DFT results

When C on O's site next to Sc on Hf's site in HfZrO4 in Pc (polar orthorhombic phase, Hf and Zr in alternate (001) planes, charge -1, at a 3-fold site of O, C1 symmetry) is calculated with RPBE at r2SCAN's lattice, the carbon–oxygen bond distance in the defect center is 1.525 Å. When a C atom (bonded to O and Cr; one of 3 alike) of intact adsorbed Cr(CO)6 on clean Ru(0001) (coverage 0.99 per nm²) is calculated with r2SCAN+rVV10 (remark: at best metastable, as a reacted form is lower), the d_C-O is 1.14 Å, the d_C-Cr is 1.89 Å and the vertical distance above the highest heavy atom of the adsorbate-free surface is 3.6 Å. When a C atom (in C3NiO3; bonded to O and Ni; one of 3 alike) of the adsorbed product of the step Ni(CO)4 → Ni(CO)3* + CO* on clean Cu(111) (coverage 1.14 per nm²) is calculated with r2SCAN+rVV10 (remark: the product may have lower forms), the d_C-O is 1.15 Å, the d_C-Ni is 1.78 Å and the vertical distance above the highest heavy atom of the adsorbate-free surface is 2.6 Å.